At the r2SCAN-D4//ωB97X-D3(BJ) level, the gas-phase dissociation Mo(NtBu)2F2 → Mo(NtBu)2F + F (remark: not checked against measurements) shows a BDE at 0 K of 5.60 eV. According to B2GP-PLYP-D3(BJ)//ωB97X-D3(BJ), the gas-phase dissociation PhCOOH → C7H5O2 (SMILES [O]C(=O)c1ccccc1) + H (parent molecule: benzoic acid) (remark: not checked against measurements) has a BDE at 0 K of 4.53 eV. At the r2SCAN-D4//ωB97X-D3(BJ) level, the gas-phase dissociation AsH2(SiMe3) → AsH2 + SiMe3 (remark: not checked against measurements) shows a BDE at 0 K of 2.80 eV. According to PBE0-D3(BJ)//ωB97X-D3(BJ), the gas-phase dissociation CrF4 → CrF3 + F (remark: not checked against measurements) has a BDE at 0 K of 3.67 eV. According to r2SCAN-D4//ωB97X-D3(BJ), the gas-phase dissociation SbH2(SMe) → SbH2 + SMe (remark: not checked against measurements) has a BDE at 0 K of 2.27 eV. At the CCSD(T)//ωB97X-D3(BJ) level, vapor-phase GeH(OH)3 splitting into neutral GeH(OH)2 and OH fragments (remark: not checked against measurements) shows a BDE at 0 K of 4.62 eV. According to r2SCAN-D4//ωB97X-D3(BJ), the gas-phase dissociation MoCl5(OMe2) → MoCl4(OMe2) + Cl (remark: not checked against measurements) has a BDE at 0 K of 2.06 eV. At the PBE0-D3(BJ)//ωB97X-D3(BJ) level, the gas-phase dissociation SeOCl2 → SeCl2 + O (remark: not checked against measurements) shows a BDE at 0 K of 3.65 eV. At the ωB97M-V//ωB97X-D3(BJ) level, the gas-phase dissociation RuCpMe(CO) → RuCpMe + CO (remark: not checked against measurements; far from the other functionals) shows a BDE at 0 K of 1.76 eV. According to B2GP-PLYP-D3(BJ)//ωB97X-D3(BJ), the gas-phase bond fission of CF3CN yielding CF2CN + F (parent molecule: trifluoroacetonitrile) (remark: not checked against measurements) has a BDE at 0 K of 4.96 eV. According to CCSD(T)//ωB97X-D3(BJ), vapor-phase SeH(CF3) splitting into neutral SeH and CF3 fragments (remark: not checked against measurements) has a BDE at 0 K of 2.71 eV. According to PBE0-D3(BJ)//ωB97X-D3(BJ), the gas-phase dissociation MoO2Cl(NEtMe) → MoO2(NEtMe) + Cl (remark: not checked against measurements) has a BDE at 0 K of 4.33 eV.